DFT results

Crystal & Symmetry & System & Theory & Remark & Result \\
\hline
MnCoGe & P63/mmc, No. 194 & biaxially strained by +2% in the (0001) plane & PET-OMat-S (machine-learned potential) & - & energy relative to the unstrained cell 10.44 meV/atom; mean in-plane stress, positive in tension 6.537 GPa \\
ZrWSn2Se4S4 & C2/m & +1.5% biaxial strain in the (100) plane, other dimensions held & LDA & - & energy relative to the unstrained cell 2.625 meV/atom; mean in-plane stress, positive in tension 1.209 GPa \\
In3Al2P5 & R3m, No. 160 & biaxially strained by +2.4% in the (0001) plane & MACE-MPA-0 (machine-learned potential) & - & energy relative to the unstrained cell 13.51 meV/atom; mean in-plane stress, positive in tension 3.608 GPa \\
CoAl & Cm, No. 8 & biaxially strained by -2% in the (010) plane & PBEsol & doubtful & energy relative to the unstrained cell 9.308 meV/atom \\